Calculated properties

With MACE-MPA-0 (machine-learned potential), we obtain for V2MoFe (Fm-3m, #225) a shear modulus (Hill average) of 89.40 GPa, a Young's modulus (Hill average) of 241.8 GPa, an elastic constant C11 of 426.4 GPa, an elastic constant C12 of 196.8 GPa, an elastic constant C44 of 75.58 GPa and a Poisson's ratio (Hill average) of 0.352.
Calculations on ordered Hg0.25Cd0.75S0.75Te0.25 (R3m, #160) with SevenNet-l3i5 (machine-learned potential) yield a shear modulus (Hill average) of 13.25 GPa, a Young's modulus (Hill average) of 36.27 GPa, an elastic constant C11 of 65.71 GPa, an elastic constant C12 of 36.41 GPa, an elastic constant C13 of 34.02 GPa and an elastic constant C33 of 75.97 GPa.